Task: estimate the r2SCAN result for Nb2FePtSn2 (space group I-42d).
Answer: hydrostatic pressure coefficient of the energy gap 2.4 meV/GPa, theoretical slope of E<sub>g</sub> versus the natural logarithm of volume -0.41 eV, theoretical change in the smallest direct energy gap per unit volumetric strain -0.53 eV and inverse volume compressibility 171 GPa

Task: estimate the r2SCAN result for vuagnatite (CaAlSiO<sub>4</sub>(OH)).
Answer: hydrostatic pressure coefficient of the energy gap 71.3 meV/GPa, theoretical slope of E<sub>g</sub> versus the natural logarithm of volume -10.3 eV, theoretical change in the smallest direct energy gap per unit volumetric strain -10.7 eV and inverse volume compressibility 144 GPa

Task: estimate the r2SCAN+rVV10 result for SrCl<sub>2</sub>·2H<sub>2</sub>O (space group No. 15).
Answer: hydrostatic pressure coefficient of the energy gap 151 meV/GPa, theoretical slope of E<sub>g</sub> versus the natural logarithm of volume -4.82 eV, theoretical change in the smallest direct energy gap per unit volumetric strain -4.82 eV and inverse volume compressibility 32.0 GPa

Q: What does r2SCAN give for RbGaH2 (space group Pnma)?
A: The hydrostatic pressure coefficient of the energy gap is 178 meV/GPa, the theoretical slope of E<sub>g</sub> versus the natural logarithm of volume is -2.95 eV, the theoretical change in the smallest direct energy gap per unit volumetric strain is -3.29 eV and the inverse volume compressibility is 16.5 GPa.

Task: estimate the r2SCAN+rVV10 result for AlC<sub>4</sub>N<sub>2</sub>H<sub>4</sub>Br<sub>3</sub> (space group No. 15).
Answer: hydrostatic pressure coefficient of the energy gap -81.8 meV/GPa, theoretical slope of E<sub>g</sub> versus the natural logarithm of volume 1.14 eV, theoretical change in the smallest direct energy gap per unit volumetric strain 1.10 eV and inverse volume compressibility 13.9 GPa

Q: What does r2SCAN give for NaVTeO<sub>5</sub> (space group No. 14)?
A: The hydrostatic pressure coefficient of the energy gap is -32.8 meV/GPa, the theoretical slope of E<sub>g</sub> versus the natural logarithm of volume is 1.14 eV, the theoretical change in the smallest direct energy gap per unit volumetric strain is 1.07 eV and the inverse volume compressibility is 34.9 GPa.

Task: estimate the r2SCAN result for Sr<sub>7</sub>H<sub>12</sub>Br<sub>2</sub> (space group No. 174).
Answer: hydrostatic pressure coefficient of the energy gap 35.1 meV/GPa, theoretical slope of E<sub>g</sub> versus the natural logarithm of volume -1.37 eV, theoretical change in the smallest direct energy gap per unit volumetric strain -0.53 eV and inverse volume compressibility 38.9 GPa

Task: estimate the r2SCAN result for LaVN3 (space group P1).
Answer: hydrostatic pressure coefficient of the energy gap 1.3 meV/GPa, theoretical slope of E<sub>g</sub> versus the natural logarithm of volume -0.14 eV, theoretical change in the smallest direct energy gap per unit volumetric strain -0.62 eV and inverse volume compressibility 107 GPa

Q: What does r2SCAN+rVV10 give for C<sub>3</sub>H<sub>9</sub>ClN<sub>4</sub>O<sub>7</sub> (space group No. 2)?
A: The hydrostatic pressure coefficient of the energy gap is 19.4 meV/GPa, the theoretical slope of E<sub>g</sub> versus the natural logarithm of volume is -0.33 eV, the theoretical change in the smallest direct energy gap per unit volumetric strain is -0.27 eV and the inverse volume compressibility is 17.0 GPa.

Q: What does r2SCAN give for Ca2Mg2As3 (space group C2/m)?
A: The hydrostatic pressure coefficient of the energy gap is 8.6 meV/GPa, the theoretical slope of E<sub>g</sub> versus the natural logarithm of volume is -0.44 eV, the theoretical change in the smallest direct energy gap per unit volumetric strain is -0.63 eV and the inverse volume compressibility is 51.5 GPa.

Q: What does r2SCAN+rVV10 give for Rb4RhGeCl12 (space group P4/mmm)?
A: The hydrostatic pressure coefficient of the energy gap is -34.0 meV/GPa, the theoretical slope of E<sub>g</sub> versus the natural logarithm of volume is 0.64 eV, the d(log moment)/d(log volume) is 0.33 and the inverse volume compressibility is 18.9 GPa.

Q: What does r2SCAN+rVV10 give for KSbSe<sub>2</sub> (space group No. 2)?
A: The hydrostatic pressure coefficient of the energy gap is -90.8 meV/GPa, the theoretical slope of E<sub>g</sub> versus the natural logarithm of volume is 1.82 eV and the inverse volume compressibility is 20.1 GPa.

Q: What does r2SCAN+rVV10 give for C<sub>16</sub>H<sub>40</sub>Br<sub>6</sub>Mg<sub>4</sub>O<sub>5</sub> (space group No. 82)?
A: The hydrostatic pressure coefficient of the energy gap is 165 meV/GPa, the theoretical slope of E<sub>g</sub> versus the natural logarithm of volume is -1.66 eV, the theoretical change in the smallest direct energy gap per unit volumetric strain is -1.66 eV and the inverse volume compressibility is 10.0 GPa.

Task: estimate the r2SCAN+rVV10 result for BiScS<sub>2</sub> (space group No. 1).
Answer: hydrostatic pressure coefficient of the energy gap -129 meV/GPa, theoretical slope of E<sub>g</sub> versus the natural logarithm of volume 5.86 eV, theoretical change in the smallest direct energy gap per unit volumetric strain 1.90 eV and inverse volume compressibility 45.6 GPa

Task: estimate the r2SCAN+U result for Cr<sub>2</sub>ReO<sub>6</sub> (space group No. 136).
Answer: hydrostatic pressure coefficient of the energy gap -2.4 meV/GPa, theoretical slope of E<sub>g</sub> versus the natural logarithm of volume 0.57 eV, theoretical change in the smallest direct energy gap per unit volumetric strain 2.88 eV, d(log moment)/d(log volume) 0.14 and inverse volume compressibility 235 GPa

Q: What does r2SCAN give for Zr<sub>3</sub>Ni<sub>3</sub>As<sub>4</sub> (space group No. 220)?
A: The hydrostatic pressure coefficient of the energy gap is 5.3 meV/GPa, the theoretical slope of E<sub>g</sub> versus the natural logarithm of volume is -0.80 eV, the theoretical change in the smallest direct energy gap per unit volumetric strain is -1.60 eV and the inverse volume compressibility is 150 GPa.